DFT results

crystal, symmetry, case, method, remark, result
KFeCr2O7(O2), P21/m, -, r2SCAN+SOC, -, magnetocrystalline anisotropy K 0.078 MJ/m³; magnetocrystalline anisotropy energy 0.096 meV per magnetic atom; magnetocrystalline anisotropy field μ₀H_A 0.66 T; magnetic hardness parameter κ 1.05; theoretical maximum energy product 18 kJ/m³
Ba2MgSi2O7, C2/c, "O vacancy, site 8f at 0.2 0.16 0.77", DD-RSH-CAM, -, (0/+2) charge transition level above the VBM 4.90 eV; (0/+2) charge transition level below the CBM 3.56 eV; (-1/0) charge transition level below the CBM 0.22 eV; (-2/-1) charge transition level below the CBM 0.19 eV
Ir1 Ni1 Sc1 Ti1, F-43m, 193Ir Mössbauer spectroscopy, r2SCAN, -, quadrupole splitting ΔEQ of Ir 0.03 mm/s; Vzz(Ir) 0.176 ×10²¹ V/m²; ηQ(Ir) 0.00
MoNiP8, P-31c, electrons, r2SCAN+SOC, "The undoped crystal's own electrons and holes change the coefficient by 10 μV/K or more up to 10²⁰ per cm³ at 300 K, up to 10²¹ at 600 K and up to 10²¹ at 900 K, and the second set's often at heavier doping and lower temperature too. Those values, of which some even have their sign reversed, hang on the overlap, and on giving electrons and holes the same relaxation time. r2SCAN can close a real gap", Seebeck coefficient at 900 K and a carrier concentration of 1e+18 cm⁻³ 13 uV/K; Seebeck coefficient at 900 K and a carrier concentration of 1e+19 cm⁻³ 12 uV/K; Seebeck coefficient at 900 K and a carrier concentration of 1e+20 cm⁻³ 7 uV/K; Seebeck coefficient at 900 K and a carrier concentration of 1e+21 cm⁻³ -34 uV/K